Relaxed structures from a DFT study of the Ga vacancy at the Sb core of the 30° Shockley partial in GaSb (F-43m)

They can include metastable forms and reference structures, such as a clean host or a free molecule. Learned potentials proposed many of the starting structures, and made any amorphous part.

The defect in the dipole's cell (Ga287Sb288, net moment 0.8 μB), relaxed in r2SCAN:
575
Lattice="23.1983 -21.2788 1.0439 21.9976 21.2788 -0.9209 0 0 17.3492" pbc="T T T"
Sb 13.515 10.18 -0.385
Ga 31.074 11.071 -0.32
Sb 18.597 6.637 -0.197
Sb 26.127 6.623 -0.166
Ga 21.108 7.508 -0.164
Ga 28.623 7.505 -0.224
Sb 21.082 10.165 -0.178
Sb 28.591 10.156 -0.231
Ga 23.589 11.043 -0.174
Ga 16.038 11.053 -0.248
Sb 16.071 13.719 -0.218
Ga 26.094 14.584 -0.166
Sb 23.702 3.083 -0.078
Ga 18.656 3.98 -0.125
Ga 26.197 3.97 -0.105
Sb 23.593 13.699 -0.135
Ga 18.594 14.595 -0.145
Sb 26.124 17.234 -0.08
Sb 18.666 17.255 -0.052
Ga 21.191 18.153 -0.024
Sb 13.95 -0.464 0.148
Ga 23.818 0.429 0.051
Ga 16.41 0.453 0.061
Ga 14.005 -3.125 0.285
Ga 29.064 -3.097 0.267
Sb 31.693 -7.504 0.438
Sb 34.228 -3.875 0.436
Ga 11.593 -6.793 0.49
Ga 34.211 -6.564 0.539
Sb 11.591 -4.176 0.495
Sb 9.071 -7.577 0.63
Ga 6.617 -3.148 0.709
Ga 36.775 -3.036 0.931
Sb 6.865 -0.537 0.993
Ga 4.387 0.444 1.148
Sb 44.615 -0.461 1.201
Ga 42.138 0.449 1.258
Sb 4.64 3.097 1.35
Sb 36.943 -0.391 1.418
Ga 7.232 3.866 1.549
Sb 7.217 6.571 1.533
Ga 37.323 4.058 1.626
Sb 37.36 6.697 1.661
Ga 9.724 7.494 1.711
Sb 10.065 -0.543 1.794
Sb 34.837 3.219 1.828
Ga 32.362 7.569 1.798
Sb 32.34 10.208 1.821
Ga 12.256 11.099 1.757
Sb 12.321 3.067 1.876
Sb 14.802 6.637 1.868
Sb 29.887 6.636 1.935
Sb 17.308 10.177 1.935
Ga 27.338 11.037 1.946
Ga 14.831 3.972 1.952
Ga 29.947 3.98 2.006
Sb 22.368 6.624 2.014
Ga 17.317 7.514 1.956
Ga 24.87 7.502 2.004
Sb 24.839 10.156 1.991
Ga 19.822 11.052 1.987
Sb 19.841 13.713 2.028
Sb 27.332 13.686 1.982
Ga 22.351 14.597 2.044
Sb 32.522 -0.435 2.131
Sb 19.93 3.093 2.067
Sb 27.461 3.088 2.066
Ga 22.434 3.969 2.078
Sb 22.413 17.254 2.137
Ga 24.92 18.16 2.121
Sb 25.125 -0.455 2.21
Ga 12.537 0.426 2.217
Ga 20.074 0.442 2.238
Ga 27.618 0.434 2.168
Sb 17.581 -0.445 2.279
Sb 20.28 -18.165 2.392
Ga 22.791 -17.275 2.365
Sb 22.851 -14.617 2.443
Ga 22.831 -6.644 2.443
Sb 22.765 -3.988 2.368
Ga 17.733 -3.1 2.386
Ga 25.269 -3.109 2.376
Ga 17.856 -13.707 2.5
Ga 25.367 -13.74 2.465
Sb 17.857 -11.056 2.521
Sb 25.38 -11.077 2.485
Ga 20.357 -10.177 2.478
Ga 27.896 -10.196 2.533
Sb 20.328 -7.522 2.454
Sb 27.881 -7.533 2.499
Ga 15.303 -6.647 2.525
Sb 15.248 -3.993 2.463
Sb 30.353 -3.979 2.479
Ga 10.255 -3.114 2.543
Ga 32.862 -3.053 2.533
Ga 30.396 -6.641 2.58
Sb 32.945 -11.1 2.692
Ga 12.846 -10.206 2.654
Sb 12.822 -7.563 2.677
Sb 35.478 -7.498 2.742
Ga 34.813 0.706 2.665
Ga 7.819 -6.691 2.812
Sb 7.805 -4.057 2.883
Ga 38.01 -6.652 2.983
Sb 38.069 -3.988 3.074
Ga 40.618 -3.125 3.168
Sb 3.095 -0.459 3.266
Ga 0.618 0.451 3.294
Sb 40.9 -0.47 3.411
Ga 38.431 0.395 3.516
Sb 8.478 2.778 3.674
Sb 38.548 3.087 3.738
Ga 36.114 7.566 3.847
Ga 10.886 3.908 3.948
Sb 11.008 6.596 3.907
Ga 33.63 4.171 3.987
Sb 33.593 6.779 3.978
Ga 13.513 7.515 4.011
Sb 13.522 10.194 3.955
Ga 31.091 11.065 4.014
Sb 18.589 6.629 4.141
Ga 28.634 7.518 4.11
Sb 28.597 10.17 4.104
Ga 16.04 11.069 4.091
Sb 16.063 13.736 4.124
Sb 16.129 3.097 4.16
Sb 31.21 3.093 4.158
Ga 18.646 3.97 4.215
Ga 26.201 3.969 4.23
Sb 26.139 6.625 4.169
Ga 21.101 7.506 4.175
Sb 21.082 10.165 4.158
Ga 23.589 11.05 4.162
Sb 23.603 13.709 4.2
Ga 18.586 14.602 4.199
Ga 26.106 14.604 4.163
Ga 31.277 0.41 4.31
Sb 23.708 3.087 4.256
Sb 18.646 17.261 4.299
Sb 26.176 17.261 4.251
Ga 21.167 18.156 4.318
Sb 28.806 -0.455 4.391
Sb 21.379 -0.45 4.39
Ga 16.225 0.447 4.398
Ga 23.868 0.434 4.371
Sb 24.028 -18.165 4.528
Ga 21.5 -3.104 4.525
Sb 13.704 -0.464 4.483
Ga 19.033 -17.272 4.576
Ga 26.566 -17.295 4.561
Sb 26.621 -14.626 4.633
Ga 21.598 -13.729 4.617
Sb 21.608 -11.069 4.644
Ga 24.116 -10.189 4.647
Sb 24.092 -7.531 4.622
Ga 19.072 -6.642 4.622
Sb 19.006 -3.988 4.551
Sb 26.543 -3.998 4.568
Ga 13.966 -3.107 4.618
Ga 29.05 -3.101 4.611
Sb 19.094 -14.614 4.651
Ga 29.148 -13.743 4.701
Sb 29.166 -11.072 4.714
Ga 16.606 -10.176 4.697
Sb 16.576 -7.526 4.678
Ga 26.603 -6.655 4.652
Sb 14.118 -11.078 4.788
Ga 31.688 -10.181 4.834
Sb 31.7 -7.501 4.774
Ga 11.524 -6.604 4.813
Sb 11.464 -3.927 4.785
Sb 34.248 -3.877 4.771
Ga 34.22 -6.564 4.872
Sb 9.063 -7.565 4.961
Sb 7.007 -0.326 4.966
Ga 6.642 -2.984 5.08
Ga 36.818 -3.078 5.248
Ga 34.9 0.7 5.179
Ga 4.513 0.418 5.401
Sb 44.531 -0.455 5.561
Ga 42.051 0.449 5.644
Sb 37.186 -0.459 5.7
Sb 4.647 3.103 5.668
Ga 7.216 3.989 5.663
Sb 7.204 6.651 5.835
Ga 37.35 4.062 5.919
Sb 37.37 6.699 5.992
Ga 9.729 7.511 6.03
Sb 34.879 3.199 6.077
Ga 12.258 11.106 6.096
Sb 12.305 3.047 6.174
Sb 14.795 6.624 6.208
Ga 32.356 7.577 6.18
Sb 32.339 10.215 6.176
Ga 14.824 3.954 6.298
Ga 29.94 3.984 6.305
Sb 22.372 6.625 6.348
Sb 29.881 6.64 6.274
Ga 17.312 7.507 6.295
Ga 24.874 7.503 6.336
Sb 17.306 10.171 6.268
Sb 24.84 10.159 6.326
Ga 19.821 11.047 6.324
Ga 27.338 11.04 6.284
Sb 27.325 13.691 6.32
Sb 32.746 -0.378 6.412
Sb 19.937 3.093 6.399
Sb 27.455 3.088 6.406
Ga 22.439 3.969 6.413
Sb 19.844 13.707 6.36
Ga 22.353 14.596 6.375
Ga 24.919 18.16 6.425
Sb 17.605 -0.449 6.531
Ga 20.093 0.44 6.525
Ga 27.571 0.433 6.55
Sb 22.414 17.254 6.464
Sb 25.091 -0.459 6.574
Sb 20.261 -18.164 6.734
Ga 22.774 -17.27 6.701
Sb 22.762 -3.99 6.709
Ga 17.734 -3.102 6.703
Ga 25.265 -3.112 6.715
Ga 12.528 0.435 6.729
Sb 22.843 -14.611 6.781
Ga 17.864 -13.704 6.83
Ga 25.36 -13.728 6.793
Sb 25.38 -11.066 6.82
Ga 20.359 -10.177 6.816
Sb 20.327 -7.523 6.796
Sb 27.891 -7.521 6.836
Ga 15.309 -6.655 6.845
Ga 22.829 -6.646 6.783
Sb 15.25 -4.002 6.77
Sb 30.377 -3.956 6.811
Sb 17.859 -11.054 6.858
Ga 12.845 -10.205 6.948
Ga 27.898 -10.186 6.87
Sb 12.821 -7.561 6.925
Ga 30.409 -6.624 6.914
Ga 32.892 -3.014 6.855
Sb 32.948 -11.088 7.032
Sb 35.474 -7.492 7.086
Ga 7.809 -6.684 7.142
Ga 10.292 -3.224 7.094
Sb 7.796 -4.039 7.205
Ga 38.003 -6.645 7.335
Sb 38.049 -3.98 7.443
Ga 7.843 0.467 7.388
Ga 40.592 -3.111 7.52
Sb 3.109 -0.451 7.502
Ga 0.643 0.458 7.582
Sb 10.238 -0.635 7.712
Sb 40.775 -0.448 7.805
Sb 8.381 3.071 7.908
Ga 38.287 0.486 7.952
Sb 38.517 3.146 8.09
Sb 10.981 6.575 8.24
Ga 36.114 7.568 8.177
Ga 10.957 3.88 8.272
Ga 33.646 4.007 8.299
Sb 33.63 6.665 8.302
Ga 13.5 7.5 8.346
Sb 13.515 10.181 8.29
Ga 31.071 11.078 8.347
Ga 28.623 7.505 8.45
Sb 28.591 10.158 8.441
Ga 16.038 11.054 8.427
Sb 16.162 3.091 8.493
Sb 31.178 3.12 8.484
Ga 18.663 3.982 8.549
Sb 18.601 6.638 8.477
Sb 26.127 6.624 8.508
Ga 21.11 7.511 8.511
Sb 21.084 10.168 8.496
Ga 23.59 11.048 8.5
Sb 16.069 13.72 8.457
Sb 23.594 13.705 8.538
Ga 18.591 14.596 8.53
Ga 26.093 14.595 8.502
Ga 31.404 0.476 8.557
Sb 23.703 3.083 8.595
Ga 26.198 3.97 8.568
Sb 18.66 17.257 8.623
Sb 26.123 17.25 8.582
Ga 21.181 18.156 8.647
Sb 21.325 -0.451 8.734
Sb 28.909 -0.446 8.69
Ga 23.818 0.428 8.721
Ga 16.438 0.45 8.717
Sb 13.992 -0.476 8.785
Sb 24.029 -18.159 8.852
Ga 19.027 -17.267 8.921
Ga 26.558 -17.268 8.855
Sb 18.991 -3.986 8.885
Sb 26.553 -3.988 8.903
Ga 21.487 -3.104 8.861
Ga 29.064 -3.097 8.942
Sb 19.088 -14.608 8.991
Sb 26.614 -14.609 8.963
Ga 21.593 -13.726 8.956
Ga 29.141 -13.735 9.033
Sb 21.61 -11.067 8.983
Ga 16.596 -10.183 9.034
Ga 24.118 -10.186 8.985
Sb 16.562 -7.53 9.014
Sb 24.099 -7.527 8.959
Ga 19.059 -6.642 8.959
Ga 26.61 -6.648 8.988
Ga 14.022 -3.137 8.954
Sb 14.097 -11.061 9.117
Sb 29.165 -11.066 9.055
Sb 31.695 -7.497 9.116
Ga 11.602 -6.813 9.15
Sb 11.61 -4.2 9.136
Sb 34.23 -3.872 9.113
Ga 31.686 -10.176 9.172
Ga 34.213 -6.559 9.215
Sb 9.069 -7.566 9.285
Ga 6.61 -3.115 9.415
Ga 36.778 -3.034 9.608
Sb 6.651 -0.44 9.578
Ga 4.216 0.474 9.746
Sb 44.596 -0.456 9.869
Ga 42.125 0.449 9.936
Sb 4.575 3.119 10.001
Sb 36.952 -0.39 10.098
Ga 7.137 3.979 10.068
Sb 7.185 6.645 10.178
Ga 37.324 4.059 10.301
Sb 37.36 6.7 10.335
Ga 9.721 7.497 10.373
Ga 12.256 11.098 10.432
Sb 12.353 3.05 10.504
Sb 34.839 3.219 10.503
Sb 14.807 6.636 10.538
Ga 32.362 7.565 10.466
Sb 32.341 10.203 10.484
Sb 10.353 -0.667 10.643
Ga 14.858 3.974 10.623
Sb 29.887 6.634 10.608
Ga 17.323 7.516 10.631
Sb 17.308 10.177 10.609
Ga 27.34 11.038 10.619
Sb 27.332 13.689 10.65
Sb 19.937 3.092 10.74
Sb 27.46 3.087 10.74
Ga 29.947 3.978 10.679
Sb 22.371 6.625 10.688
Ga 24.872 7.504 10.679
Sb 24.841 10.158 10.665
Ga 19.823 11.052 10.662
Sb 19.84 13.713 10.702
Ga 22.351 14.595 10.717
Sb 32.526 -0.433 10.807
Ga 27.614 0.432 10.843
Ga 22.438 3.969 10.752
Sb 22.405 17.253 10.809
Ga 24.911 18.15 10.781
Sb 25.12 -0.457 10.884
Sb 17.603 -0.449 10.942
Ga 12.722 0.439 10.905
Ga 20.088 0.441 10.907
Ga 22.779 -17.268 11.031
Sb 22.763 -3.989 11.042
Sb 20.272 -18.164 11.066
Sb 22.844 -14.611 11.118
Ga 25.358 -13.729 11.133
Sb 20.326 -7.523 11.128
Ga 22.83 -6.645 11.118
Sb 15.266 -4.006 11.13
Ga 17.747 -3.103 11.056
Ga 25.267 -3.111 11.051
Ga 17.857 -13.707 11.175
Sb 17.856 -11.056 11.195
Sb 25.376 -11.069 11.161
Ga 20.357 -10.178 11.153
Ga 27.892 -10.19 11.211
Sb 27.88 -7.528 11.177
Ga 15.313 -6.66 11.194
Sb 30.352 -3.977 11.156
Ga 10.33 -3.257 11.249
Ga 32.863 -3.051 11.209
Ga 12.852 -10.223 11.319
Sb 12.835 -7.584 11.335
Ga 30.395 -6.638 11.258
Ga 34.818 0.706 11.342
Sb 32.943 -11.098 11.368
Sb 35.478 -7.498 11.419
Ga 7.826 -6.71 11.48
Sb 7.836 -4.068 11.53
Ga 8.105 0.456 11.642
Ga 38.011 -6.652 11.659
Sb 38.07 -3.988 11.752
Ga 40.62 -3.124 11.846
Sb 3.043 -0.463 11.915
Ga 0.579 0.455 11.976
Sb 40.909 -0.47 12.098
Ga 38.438 0.397 12.202
Sb 8.436 3.063 12.232
Sb 38.548 3.09 12.416
Ga 36.114 7.566 12.523
Ga 11.003 3.879 12.607
Sb 10.995 6.573 12.576
Sb 13.516 10.181 12.629
Ga 33.629 4.173 12.661
Sb 33.592 6.781 12.651
Ga 13.511 7.499 12.683
Ga 31.095 11.047 12.681
Sb 16.145 3.092 12.835
Sb 31.21 3.093 12.833
Sb 18.594 6.631 12.816
Sb 26.138 6.623 12.843
Ga 21.104 7.507 12.849
Ga 28.633 7.516 12.783
Sb 21.084 10.166 12.832
Sb 28.597 10.166 12.777
Ga 23.591 11.048 12.837
Ga 16.037 11.061 12.766
Sb 16.062 13.73 12.8
Ga 26.109 14.59 12.839
Sb 23.707 3.085 12.931
Ga 18.657 3.973 12.889
Ga 26.2 3.967 12.905
Sb 23.604 13.706 12.873
Ga 18.586 14.599 12.875
Sb 26.161 17.247 12.915
Ga 23.866 0.432 13.048
Ga 31.276 0.411 12.984
Sb 18.649 17.259 12.977
Ga 21.172 18.155 12.994
Sb 21.376 -0.451 13.07
Sb 28.804 -0.454 13.066
Ga 16.293 0.444 13.082
Sb 24.01 -18.161 13.2
Ga 26.538 -17.268 13.221
Sb 19.008 -3.989 13.229
Sb 26.541 -3.999 13.245
Ga 21.501 -3.104 13.202
Sb 13.801 -0.479 13.172
Ga 19.033 -17.272 13.255
Sb 19.094 -14.613 13.329
Sb 26.607 -14.61 13.309
Ga 21.598 -13.73 13.297
Sb 21.606 -11.069 13.322
Ga 24.115 -10.191 13.327
Sb 24.091 -7.531 13.3
Ga 26.603 -6.657 13.332
Ga 19.072 -6.643 13.299
Ga 14.008 -3.129 13.294
Ga 29.048 -3.1 13.286
Ga 29.134 -13.737 13.383
Sb 29.163 -11.068 13.395
Ga 16.605 -10.178 13.374
Sb 16.577 -7.528 13.357
Sb 34.248 -3.878 13.446
Sb 14.117 -11.078 13.465
Ga 31.687 -10.181 13.511
Sb 31.699 -7.502 13.45
Ga 11.554 -6.668 13.49
Ga 34.219 -6.565 13.548
Sb 11.528 -4.007 13.478
Sb 9.076 -7.588 13.624
Ga 6.67 -3.146 13.749
Sb 6.899 -0.483 13.845
Ga 36.818 -3.078 13.924
Ga 34.9 0.702 13.856
Ga 4.418 0.448 14.027
Sb 44.554 -0.46 14.265
Ga 42.065 0.447 14.339
Sb 4.613 3.104 14.329
Sb 37.185 -0.46 14.379
Ga 7.166 3.955 14.421
Sb 7.201 6.627 14.508
Ga 37.349 4.064 14.597
Sb 37.368 6.702 14.67
Ga 9.729 7.492 14.712
Sb 34.877 3.202 14.753
Ga 12.255 11.098 14.77
Sb 12.319 3.032 14.87
Sb 14.796 6.623 14.883
Sb 29.88 6.64 14.949
Ga 32.355 7.577 14.856
Sb 17.307 10.171 14.943
Sb 32.338 10.213 14.853
Ga 14.837 3.955 14.968
Ga 29.938 3.985 14.98
Sb 22.371 6.623 15.023
Ga 17.314 7.507 14.968
Ga 24.873 7.5 15.01
Sb 24.838 10.153 15.001
Ga 19.824 11.047 14.998
Ga 27.337 11.031 14.959
Sb 19.849 13.708 15.036
Sb 27.325 13.678 14.997
Sb 32.744 -0.378 15.087
Sb 19.937 3.092 15.077
Sb 27.454 3.088 15.081
Ga 22.439 3.968 15.089
Ga 22.361 14.597 15.052
Sb 22.427 17.257 15.14
Ga 24.942 18.156 15.108
Sb 17.613 -0.45 15.235
Ga 20.099 0.441 15.214
Ga 27.569 0.433 15.225
Sb 25.089 -0.458 15.251
Sb 20.264 -18.165 15.414
Ga 22.778 -17.275 15.386
Sb 22.76 -3.99 15.387
Ga 17.742 -3.103 15.386
Ga 25.263 -3.111 15.392
Ga 12.582 0.418 15.374
Sb 22.845 -14.616 15.463
Ga 17.862 -13.703 15.508
Ga 25.362 -13.734 15.485
Sb 17.857 -11.053 15.537
Sb 25.381 -11.071 15.502
Ga 20.357 -10.177 15.494
Sb 20.325 -7.522 15.474
Sb 27.892 -7.529 15.516
Ga 15.312 -6.657 15.527
Ga 22.828 -6.645 15.461
Sb 15.26 -4.003 15.465
Sb 30.375 -3.957 15.485
Ga 32.891 -3.015 15.529
Ga 12.846 -10.212 15.634
Ga 27.902 -10.197 15.559
Sb 12.829 -7.571 15.625
Ga 30.408 -6.625 15.59
Sb 32.945 -11.103 15.704
Ga 10.317 -3.289 15.741
Sb 35.472 -7.499 15.759
Ga 7.825 -6.744 15.817
Sb 7.828 -4.117 15.89
Ga 38.002 -6.65 16.01
Sb 38.049 -3.984 16.118
Ga 7.941 0.438 16.132
Ga 40.593 -3.114 16.197
Sb 3.212 -0.466 16.224
Sb 10.309 -0.696 16.252
Ga 0.706 0.442 16.289
Sb 40.776 -0.451 16.487
Ga 38.287 0.486 16.629
Sb 8.397 3.048 16.62
Sb 38.519 3.146 16.766
Sb 10.982 6.569 16.92
Ga 36.112 7.57 16.858
Ga 10.975 3.873 16.975
Ga 33.644 4.011 16.975
Sb 33.627 6.668 16.98
Ga 13.499 7.498 17.022
Ga 31.403 0.477 17.23
Sb 16.151 3.094 17.176
Sb 31.177 3.121 17.159
Sb 21.326 -0.45 17.42
Sb 28.909 -0.446 17.364
Sb 24.044 -18.17 17.536
Ga 21.487 -3.104 17.541
Ga 19.029 -17.268 17.599
Ga 26.577 -17.295 17.571
Sb 26.628 -14.63 17.648
Ga 21.594 -13.728 17.636
Sb 24.099 -7.528 17.635
Ga 19.057 -6.64 17.638
Sb 18.992 -3.984 17.57
Sb 26.553 -3.988 17.578
Sb 19.089 -14.609 17.668
Ga 29.165 -13.782 17.743
Sb 21.61 -11.068 17.659
Sb 29.173 -11.099 17.738
Ga 16.594 -10.18 17.713
Ga 24.119 -10.188 17.664
Sb 16.56 -7.527 17.699
Ga 26.611 -6.648 17.663
Sb 14.095 -11.059 17.804
Ga 31.686 -10.185 17.847
